amorphous SiO2 with 1.4 free OH per nm², ligand transfer O* + SOCl2 → O-SOCl* + Cl*, which hands Cl to a top Si atom (originally bonded to 4 O), 1.45 nm² cell; RPBE//r2SCAN+rVV10 (remark: not checked against measurements; one patch of a glass that a learned potential made; the barrier may be largely the molecule's release from another site; the site is in a strained three-membered ring; the surface is metastable, as it has a lower form); reaction barrier with respect to the adsorbed reactant 1.73 eV; TS energy relative to separated reactants 1.85 eV; E_b,rev 1.99 eV; effective barrier, defined as the largest rise from any state to a later state 1.85 eV
H-covered AlN(0001) with a 2×2 N-adatom reconstruction, reaction SiH4(g) + H* → SiH3* + H2(g) (exchange with a surface group; the molecule's H atom bonds to the surface group's H atom, and the rest of the molecule stays on the surface) at a surface N adatom, surface cell area 1.00 nm²; rev-vdW-DF2//r2SCAN+rVV10 (remark: not checked against measurements); activation energy with respect to the adsorbed reactant 2.57 eV; transition state energy with respect to the isolated reactants 2.34 eV; overall energy barrier including desorption (largest rise from any state to a later one) 2.57 eV
clean Si(001)-2×1, with one Ga atom in the nearest like top site that isn't bonded to the site, reaction SiH2Cl2(g) → SiHCl2* + H* (dissociative adsorption) at the two atoms of one dimer (bare Si and bare Si), 2.36 nm² cell; HSE06-D3(BJ)//r2SCAN+rVV10 (remark: r2SCAN+rVV10 missed its lab check on barriers); activation energy with respect to the adsorbed reactant 0.39 eV; transition state energy with respect to the isolated reactants -0.38 eV; energy barrier of the reverse step 2.16 eV; energetic span of the reaction path (largest rise from any state to a later one) 0.39 eV
otherwise H-terminated 4H-SiC(000-1), reaction C2H4(g) → C2H4* (addition to dangling bonds; one C atom bonds to the bare site) at a bare C atom, neighbouring C capped by H, 0.98 nm² simulation cell; RPBE//r2SCAN+rVV10 (remark: r2SCAN+rVV10 missed its lab check on barriers); activation energy with respect to the adsorbed reactant 0.34 eV; transition state energy with respect to the isolated reactants 0.49 eV; energy barrier of the reverse step 0.59 eV; energetic span of the reaction path (largest rise from any state to a later one) 0.49 eV
otherwise Cl-passivated Si(001)-(2 × 1) surface, reaction NH3(g) → NH2* + H* (dissociative adsorption) at the two atoms of one dimer (bare Si and bare Si), 2.36 nm² surface cell; RPBE//r2SCAN+rVV10 (remark: r2SCAN+rVV10 missed its lab check on barriers); ΔE‡ relative to the adsorbed reactants 1.04 eV; E_TS relative to the separated reactants -0.35 eV; E_a (reverse) 1.60 eV
bare W(110), reaction SiMe2(nOct)(NMe2) → SiC11H26N* + CH3* (SiMe2(nOct)(NMe2) = (dimethylamino)dimethyl(octyl)silane), 1.48 nm² cell; r2SCAN+rVV10 (remark: this method missed its lab check on barriers; crowded by its periodic images); energy barrier with respect to the adsorbed state 0.59 eV; TS energy relative to separated reactants -1.66 eV
Ge(100)-(2×1), with one H on each dimer atom, reaction Ge-H* + SiCl4 → Ge-SiCl3* + HCl (ligand exchange on a hydrogen-ended surface), 1.28 nm² cell; ωB97M-V//r2SCAN+rVV10 with a CCSD(T) cluster correction (remark: not checked against measurements); activation energy with respect to the adsorbed reactant 2.11 eV; transition state energy with respect to the isolated reactants 1.68 eV; reverse reaction barrier relative to the adsorbed product state 1.67 eV; overall energy barrier including desorption (largest rise from any state to a later one) 2.11 eV
β-ZrF4(100) slab, ligand transfer F* + AlCl(CH3)2 → Cl* + AlF(CH3)2, which hands Cl to a top Zr atom (originally bonded to 6 F), surface unit cell of 1.54 nm²; r2SCAN+rVV10 (remark: this method missed its lab check on barriers; a higher saddle may lie on the way; a lower path may exist); reaction barrier with respect to the adsorbed reactant 0.31 eV; TS energy relative to separated reactants -1.48 eV; activation energy of the reverse reaction, measured from the adsorbed products 0.25 eV; overall barrier including desorption (largest rise from any state to a later one) 1.82 eV
H-terminated Si0.25Ge0.75(001)-(2×1) apart from the reaction site, reaction SiH2Cl2(g) → SiH2Cl* + Cl* (dissociative adsorption) at the two atoms of one dimer (bare Si and bare Si), surface cell area 2.51 nm²; r2SCAN+rVV10 (remark: this method missed its lab check on barriers; one random arrangement of the alloy); activation energy with respect to the adsorbed reactant 0.11 eV; transition state energy with respect to the isolated reactants -0.30 eV; energy barrier of the reverse step 2.06 eV; energetic span of the reaction path (largest rise from any state to a later one) 0.11 eV
dimerized (100) face of Si0.5Ge0.5 (2×1 reconstruction, every dimer atom singly Cl-terminated), reaction BCl3 → BCl2* + Cl* (with further changes of bonds, opening one of the surface's Si-Ge bonds), 1.22 nm² surface unit cell; r2SCAN+rVV10 (remark: this method missed its lab check on barriers; one random arrangement of the alloy); energy barrier with respect to the adsorbed state 1.93 eV; TS energy relative to separated reactants 1.67 eV
hydroxylated anatase TiO2(001), with 4.7 terminal OH per nm², reaction O-H* + Ti(OiPr)4 → O-Ti(OiPr)3* + iPrOH (first ligand exchange), 1.28 nm² cell; RPBE//r2SCAN+rVV10 (remark: r2SCAN+rVV10 missed its lab check on barriers; a barrierless path may exist; a lower path may exist); activation energy with respect to the adsorbed reactant 0.38 eV; transition state energy with respect to the isolated reactants 0.57 eV; reverse reaction barrier relative to the adsorbed product state 0.04 eV; overall energy barrier including desorption (largest rise from any state to a later one) 0.57 eV
amorphous Si4O5N2, reaction Si-O + NH3 → Si-NH2 + H-O of one molecule with one Si-O bond, at one 1.67 Å bond picked for a low transition state and for a low product, with the attacked Si bonded to 3 O and 1 N, and the leaving O to 2 Si at an angle of 91° to the bond; rev-vdW-DF2 on r2SCAN+rVV10 geometries (remark: barely checked against measurements; a learned potential made the glass; other bonds change too; probably about 0.2 eV too low, to judge by coupled cluster on molecules; the highest of 2 saddles; the molecule is no longer intact at the start); activation energy E_a from the lowest-energy pre-reaction state at the bond 0.88 eV
clean Mo(110) surface, reaction BuCHCH2 → C6H11* + H* (by C-H scission; BuCHCH2 = 1-hexene), 1.12 nm² surface unit cell; rev-vdW-DF2//r2SCAN+rVV10 (remark: r2SCAN+rVV10 missed its lab check on barriers); energy barrier with respect to the adsorbed state 0.44 eV; TS energy relative to separated reactants -1.58 eV
a-HfO2 with a surface OH coverage of 6.7 per nm², reaction C6H5S* + H2O → PhSH + OH* at a full inhibitor layer of benzenethiol (bound by PhSH + OH* → C6H5S* + H2O; 4.2 per nm²), 1.19 nm² surface unit cell; optB88-vdW//r2SCAN+rVV10 (remark: r2SCAN+rVV10 missed its lab check on layers' densities and losses; a higher saddle may lie on the way; an unconfirmed saddle; one patch of a glass that a learned potential made; the top comes before the co-reactant splits); energy barrier with respect to the adsorbed state 1.28 eV; TS energy relative to separated reactants 0.24 eV
pristine (100) surface of TiN, reaction Ru(dmbd)(CO)3 → Ru(CO)3* + dmbd* (Ru(dmbd)(CO)3 = tricarbonyl(2,3-dimethylbutadiene)ruthenium) at a full inhibitor layer of butanethiol (bound by BuSH → C4H9S* + ½ H2; 5.6 per nm²), less one molecule per cell,, 1.78 nm² surface unit cell; rev-vdW-DF2//r2SCAN+rVV10 (remark: not checked against measurements; from a constrained structure, not a true saddle; its electronic state is in doubt; the inhibitors move aside, over an unknown barrier; the reference layer relaxed to a lower form); energy barrier with respect to the adsorbed state 5.08 eV
bare rutile GeO2(110), etch step HCl(g) → Cl (on 1 Ge) + H (on 1 O) (HCl splitting its H-Cl bond, starting over Ge and O), 1.07 nm² cell; r2SCAN+rVV10 (remark: not checked against measurements; no saddle was found; sensitive to the slab's thickness); activation barrier with respect to the path's initial configuration 0.00 eV
bare Ru(0001), reaction PhNMe2 → C8H10N* + H* (by C-H scission; PhNMe2 = N,N-dimethylaniline), 1.01 nm² cell; rev-vdW-DF2//r2SCAN+rVV10 (remark: r2SCAN+rVV10 missed its lab check on barriers); energy barrier with respect to the adsorbed state 0.73 eV; TS energy relative to separated reactants -2.39 eV
amorphous Al2O3 slab terminated by 7.2 F per nm², reaction F* + MoOCl4 → MoOFCl4* (bound by one of its O in the place of that F), 1.11 nm² surface unit cell; optB88-vdW//r2SCAN+rVV10 (remark: r2SCAN+rVV10 missed its lab check on barriers; includes a rearrangement of the surface; one patch of a glass that a learned potential made; the slab has a lower form); energy barrier with respect to the adsorbed state 1.04 eV
otherwise H-covered Ge(001)-2×1, reaction Si2H6(g) → Si2H5* + H* (dissociative adsorption; Si2H5 goes to the Ge atom and H to the Sn atom) at the two atoms of one dimer (bare Ge and bare Sn), 2.56 nm² cell; HSE06-D3(BJ)//r2SCAN+rVV10 (remark: r2SCAN+rVV10 missed its lab check on barriers; a lower path may exist); activation energy with respect to the adsorbed reactant 0.88 eV; transition state energy with respect to the isolated reactants 0.26 eV; energy barrier of the reverse step 1.80 eV; energetic span of the reaction path (largest rise from any state to a later one) 0.88 eV
Nb(110) with its terrace covered by 3.3 F per nm², etch step *NbOF2 + *F → NbOF3(g) (the Nb is an adatom, and takes F from the terrace), surface unit cell of 1.23 nm²; r2SCAN+rVV10 (remark: not checked against measurements; its electronic state is in doubt); E_a 0.66 eV; activation energy of the reverse reaction, measured from the adsorbed products 0.21 eV; overall barrier including desorption (largest rise from any state to a later one) 3.91 eV
β-Si3N4(0001) with 6.0 OH/nm² and 6.0 NH/nm², reaction OH* + EtOH → OEt* + H2O (EtOH = ethanol), 1.50 nm² surface unit cell; ωB97M-V//r2SCAN+rVV10 (remark: r2SCAN+rVV10 missed its lab check on barriers; the slab has a lower form); energy barrier with respect to the adsorbed state 2.29 eV; TS energy relative to separated reactants 1.53 eV
wurtzite-phase ZnO(0001) ALD starting surface with 5.6 bridging hydroxyls (OH) per nm², reaction O-H* + O-Sn(NMe2)3* → (O)2Sn(NMe2)2* + HNMe2 (later ligand exchange; following O-H* + Sn(NMe2)4 → O-Sn(NMe2)3* + HNMe2; the grafted Sn is bonded to one O and one OH of the surface), surface cell area 1.08 nm²; HSE06-D3(BJ)//r2SCAN+rVV10 (remark: r2SCAN+rVV10 missed its lab check on barriers; the polar slab has an unscreened field); E_a 0.51 eV; reverse reaction barrier relative to the adsorbed product state 0.84 eV; overall energy barrier including desorption (largest rise from any state to a later one) 0.81 eV
hydroxylated monoclinic ZrO2(-111), with 4.5 bridging OH per nm², reaction O-H* + MoOF4 → O-MoF4(OH)*, 1.33 nm² cell; r2SCAN+rVV10 (remark: this method missed its lab check on barriers; includes a rearrangement of the surface; other bonds change too); energy barrier with respect to the adsorbed state 1.53 eV
clean AlN (10-10), reaction Zn (adatom) + Al (top layer) → Zn (top layer) + Al (adatom) (an adatom's exchange into the top layer), surface cell area 1.23 nm²; HSE06-D3(BJ)//r2SCAN+rVV10 (remark: not checked against measurements); E_a 2.31 eV; energy barrier of the reverse step 0.73 eV
H-covered diamond(111), reaction CH3(g) + H* → CH4(g) (abstraction by a radical) at a surface C atom, surface cell area 0.88 nm²; r2SCAN+rVV10 (remark: this method missed its lab check on barriers); activation energy with respect to the adsorbed reactant 0.35 eV; transition state energy with respect to the isolated reactants 0.23 eV; reverse reaction barrier relative to the adsorbed product state 0.66 eV; overall energy barrier including desorption (largest rise from any state to a later one) 0.35 eV
clean InN (10-10), reaction Sc (adatom) + In (top layer) → Sc (top layer) + In (adatom) (an adatom's exchange into the top layer), surface cell area 1.61 nm²; r2SCAN+rVV10 (remark: not checked against measurements); E_a 0.25 eV; energy barrier of the reverse step 1.92 eV